First-principles data

formula & system & theory & remark & mean absolute ⁷¹Ga quadrupolar coupling constant C_Q over 8 sites where that atom is Ga [MHz] & absolute ⁷¹Ga C_Q (lowest of 8 sites where that metal is Ga) [MHz] & absolute ⁷¹Ga C_Q (highest of 8 sites where that metal is Ga) [MHz] & 1σ dispersion of the absolute quadrupole coupling constant C_Q of gallium-71 over 8 sites occupied by gallium [MHz] \\
\hline
InGaZnO$_{4}$ (amorphous, low density, 5.24 g/cm³) & nearest metal to an H on metal at an O vacancy holding two H (charge 0) & DFT-r2SCAN & such values missed their lab check; a learned potential made the glass; some sites include a lasting rearrangement of the glass & 17.6 & 12.4 & 26.5 & 5.2 \\